Computed values

Q: What does r²SCAN give for ScNbFe2 (Fm-3m, cubic)?
A: The interband part of Im ε(ω) at a photon energy of 3 eV is 21 and the interband part of Im ε(ω) at a photon energy of 5 eV is 12.

Q: What does r²SCAN give for Hf4CuP (P4/mcc, tetragonal)?
A: The interband part of Im ε(ω) at a photon energy of 3 eV is 12 and the interband part of Im ε(ω) at a photon energy of 5 eV is 9.1.

Q: What does r²SCAN give for VNi (Pmma, orthorhombic)?
A: The interband part of Im ε(ω) at a photon energy of 0.5 eV is 78, the interband part of Im ε(ω) at a photon energy of 0.75 eV is 51, the interband part of Im ε(ω) at a photon energy of 1 eV is 37, the interband part of Im ε(ω) at a photon energy of 1.25 eV is 42, the interband part of Im ε(ω) at a photon energy of 1.5 eV is 37 and the interband part of Im ε(ω) at a photon energy of 2 eV is 32.

Task: estimate the r²SCAN result for Nb2Ru3Pt3 (Pmmm, orthorhombic).
Answer: interband part of Im ε(ω) at a photon energy of 3 eV 33 and interband part of Im ε(ω) at a photon energy of 5 eV 9.3

Q: What does r²SCAN give for Sc3Zn2Al2 (C2/m, monoclinic)?
A: The interband part of Im ε(ω) at a photon energy of 0.5 eV is 49, the interband part of Im ε(ω) at a photon energy of 0.75 eV is 41, the interband part of Im ε(ω) at a photon energy of 1 eV is 36, the interband part of Im ε(ω) at a photon energy of 1.25 eV is 31, the interband part of Im ε(ω) at a photon energy of 1.5 eV is 25 and the interband part of Im ε(ω) at a photon energy of 2 eV is 21.

Task: estimate the r²SCAN result for Mg2Cu3Ga4 (Fmmm, orthorhombic).
Answer: interband part of Im ε(ω) at a photon energy of 0.5 eV 65, interband part of Im ε(ω) at a photon energy of 0.75 eV 50, interband part of Im ε(ω) at a photon energy of 1 eV 52, interband part of Im ε(ω) at a photon energy of 1.25 eV 54, interband part of Im ε(ω) at a photon energy of 1.5 eV 54 and interband part of Im ε(ω) at a photon energy of 2 eV 34

Task: estimate the r²SCAN result for Th(BH4)3 (Fm-3c, cubic).
Answer: interband part of Im ε(ω) at a photon energy of 3 eV 0.70 and interband part of Im ε(ω) at a photon energy of 5 eV 0.10

Q: What does r²SCAN give for BaNi2Si2 (P4/nmm)?
A: The interband part of Im ε(ω) at a photon energy of 3 eV is 7.9 and the interband part of Im ε(ω) at a photon energy of 5 eV is 7.8.